Task: estimate the mBEEF result for monoclinic In2MnHfTiS6 (space group #5) (remark: doubtful: it includes the strain energy of another functional's geometry).
Answer: excess enthalpy over a mechanical mixture of C2/m In2MnHf2S6 and C2/m In2MnTi2S6 2.967 meV/atom